Computed values

| Formula | Symmetry | Method | Mean free-carrier plasma frequency ωpl [eV] |
|---|---|---|---|
| NdNiAl2 | Cmcm | r2SCAN, from the Fermi surface | 3.74 |
| Er3NiAl3Ge2 | P-62m | r2SCAN, from the Fermi surface | 3.21 |
| MnGaAl | P4/nmm | r2SCAN, from the Fermi surface | 4.98 |
| Ti2VRh5 | Pbam | r2SCAN, from the Fermi surface | 2.92 |
| MnFe2Co3 | P4/mmm | r2SCAN, from the Fermi surface | 4.73 |
| TmCuAl | P-62m | r2SCAN, from the Fermi surface | 4.16 |
| Mn3Co4Al | Im-3m | r2SCAN, from the Fermi surface | 4.04 |
| Fe2Co3Al | Cmmm | r2SCAN, from the Fermi surface | 5.51 |
| TmFeAl | Amm2 | r2SCAN, from the Fermi surface | 2.29 |
| USc2Ni9 | R-3m | r2SCAN, from the Fermi surface | 2.34 |
| FeCo4Al | C2/m | r2SCAN, from the Fermi surface | 5.72 |
| La3Co2Al3 | Cmcm | r2SCAN, from the Fermi surface | 2.11 |